thortveitite-type Cd<sub>2</sub>V<sub>2</sub>O<sub>7</sub> by DFT (LDA) -> average distance from Cd to its 6 nearest neighbors 2.252 Å